Density: theory against experiment

### Rb2Mn3S4 (Ibam)
| source | value | notes |
|---|---|---|
| r2SCAN | 3.47 g/cm³ | calculated |
| r2SCAN+rVV10 | 3.56 g/cm³ | calculated |
| PBE | 3.54 g/cm³ | calculated |
| lab | 3.42 g/cm³ | orthorhombic, Cs2Mn3S4 type, single crystal, X-ray |

### MnScO3 (P63cm)
| source | value | notes |
|---|---|---|
| r2SCAN | 4.5 g/cm³ | calculated |
| r2SCAN+U | 4.47 g/cm³ | calculated |
| HSE06 | 4.5 g/cm³ | calculated |
| lab | 4350 kg/m³, or 4.35 g/cm³ | - |
| lab | 4.48 g/cm³ | hexagonal, LuMnO3 type, X-ray |

### montroydite (HgO)
| source | value | notes |
|---|---|---|
| PBEsol | 10.94 g/cm³ | calculated |
| r2SCAN+D4 | 10.99 g/cm³ | calculated |
| r2SCAN | 10.74 g/cm³ | calculated |
| r2SCAN+D3(BJ) | 11.08 g/cm³ | calculated |
| r2SCAN+U | 10.74 g/cm³ | calculated |
| lab | 11.14 g/cm³ | 293 K, red form |
| lab | 11.1 g/cm³ | montroydite, orthorhombic, 277 K |

### o'-P2O5 (Pnma)
| source | value | notes |
|---|---|---|
| r2SCAN | 2.87 g/cm³ | calculated |
| r2SCAN+rVV10 | 2.98 g/cm³ | calculated |
| lab | 2.93 g/cm³ | orthorhombic |
| lab | 2.89 g/cm³ | O′ (orthorhombic) |

### Cs2TiTa6O18 (P-3m1)
| source | value | notes |
|---|---|---|
| r2SCAN | 6.91 g/cm³ | calculated |
| lab | 6.93 g/cm³ | powder |

### SrAl2 (Imma)
| source | value | notes |
|---|---|---|
| r2SCAN | 3.12 g/cm³ | calculated |
| PBE | 3.11 g/cm³ | calculated |
| lab | 3.12 g/cm³ | orthorhombic |

### SnI4 (Pa-3)
| source | value | notes |
|---|---|---|
| HSE06+D3 | 4.9 g/cm³ | calculated |
| lab | 4.473 g/cm³ | cubic, 273 K |
| lab | 4.47 g/cm³ | cubic, 293 K |
| lab | 4.56 g/cm³ | 293 K |
| lab | 4.46 g/cm³ | cubic |

### Cr2(SO4)3 (R-3)
| source | value | notes |
|---|---|---|
| r2SCAN | 3.09 g/cm³ | calculated |
| r2SCAN+U | 3.08 g/cm³ | calculated |
| lab | 3.012 g/cm³ | powder |